DFT results

Task: estimate the PET-OMat-S (machine-learned potential) result for Hf2InSi2 (Immm).
Answer: formation energy -0.4 eV/atom

Task: estimate the AM05 result for TiFe3Al2 (No. 123) (remark: doubtful: it includes the strain energy of another functional's geometry).
Answer: formation energy -0.4 eV/atom

Task: estimate the r²SCAN+rVV10 result for Li2GeCl4 (No. 139).
Answer: formation energy -1.3 eV/atom

Task: estimate the rev-vdW-DF2 result for SnSbF5 (No. 1).
Answer: formation energy -2.3 eV/atom

Task: estimate the GGA-PBEsol result for Mg2Cd5S5Se2 (Cm).
Answer: formation energy -0.8 eV/atom

Task: estimate the SevenNet-l3i5 (machine-learned potential) result for Rh3Al4 (No. 166).
Answer: formation energy -1.0 eV/atom

Task: estimate the r²SCAN result for CGe8Si3 (No. 156).
Answer: formation energy 0.3 eV/atom

Q: What does HSE give for Ge2SiC (No. 160)?
A: The formation energy is 0.5 eV/atom.

Q: What does HSE give for GaAl3AsSb3 (No. 156) (remark: doubtful: it includes the strain energy of another functional's geometry)?
A: The formation energy is -0.3 eV/atom.

Task: estimate the DFT-LDA result for ZrTe5 (No. 63) (remark: doubtful: it includes the strain energy of another functional's geometry).
Answer: formation energy -0.5 eV/atom

Q: What does PET-OMat-S (machine-learned potential) give for Y2Pt5Si2 (P4/mmm)?
A: The formation energy is -1.1 eV/atom.

Q: What does GGA-PBEsol give for Ni2AgSn6 (No. 12)?
A: The formation energy is -0.1 eV/atom.

Task: estimate the r²SCAN result for ordered Zn0.5Mg0.5Se (No. 8) (Cm ordered phase).
Answer: formation energy -1.1 eV/atom

Q: What does vdW-DF give for ordered Hf0.25Zr0.75P (No. 156) (remark: doubtful: it includes the strain energy of another functional's geometry)?
A: The formation energy is -1.4 eV/atom.

Q: What does r²SCAN+D4 give for In2Al4PSb5 (No. 156)?
A: The formation energy is -0.2 eV/atom.

Q: What does GGA-PBEsol give for Y2Co4In3 (P-3m1)?
A: The formation energy is -0.1 eV/atom.